DFT results

Compound, Symmetry, Functional, Result
KrH2, P42/mnm, r²SCAN+rVV10, me* 0.76 mₑ
Rh5Sn, R32, MACE-MPA-0 (machine-learned potential), formation enthalpy -0.1 eV/atom